DFT results

Within harmonic transition-state theory on optB88-vdW//rev-vdW-DF2, CH<sub>2</sub>OH* → CH<sub>2</sub>* + OH* on Ni-terminated δ-Ni<sub>2</sub>Si(100) (b < a < c) (remark: the same calculation in rev-vdW-DF2 missed its lab check on barriers) is found to have a 200 °C forward rate constant, log10(k/s⁻¹) of 8.7, a 300 °C forward rate constant, log10(k/s⁻¹) of 9.5, a 400 °C forward rate constant, log10(k/s⁻¹) of 10.1 and a 300 °C reverse rate constant per site at unit coverages, log10(k/s⁻¹) of 2.5. the reaction Ta(CH3CH(CH2)CH3)F4* → Ta(CH3C(CH2)CH3)F4* + H* on Al-terminated Al3Ta(110) was studied in harmonic transition-state theory on optB88-vdW//rev-vdW-DF2 (remark: the same calculation in rev-vdW-DF2 missed its lab check on barriers; the barrier may be too low, as DFT didn't follow the whole path), where its 200 °C forward rate constant, log10(k/s⁻¹) equals 8.3, its 300 °C forward rate constant, log10(k/s⁻¹) equals 9.1, its 400 °C forward rate constant, log10(k/s⁻¹) equals 9.7 and its 300 °C reverse rate constant per site at unit coverages, log10(k/s⁻¹) equals 12.2. the reaction Mo(CH2CHCH2)Cp(CO)* → MoCp(CO)* + CH2CHCH2* on Mo(321) was studied in harmonic transition-state theory on rev-vdW-DF2 (remark: this method missed its lab check on barriers), where its 200 °C forward rate constant, log10(k/s⁻¹) equals 8.4, its 300 °C forward rate constant, log10(k/s⁻¹) equals 9.3, its 400 °C forward rate constant, log10(k/s⁻¹) equals 9.9 and its 300 °C reverse rate constant per site at unit coverages, log10(k/s⁻¹) equals 3.4. Within harmonic transition-state theory on optB88-vdW//rev-vdW-DF2, the reaction CH2OH* → HCHO* + H* on N/Ti-terminated TiN(100) (remark: the same calculation in rev-vdW-DF2 missed its lab check on barriers) is found to have a 200 °C forward rate constant, log10(k/s⁻¹) of 6.2, a 300 °C forward rate constant, log10(k/s⁻¹) of 7.3, a 400 °C forward rate constant, log10(k/s⁻¹) of 8.0 and a 300 °C reverse rate constant per site at unit coverages, log10(k/s⁻¹) of 6.0.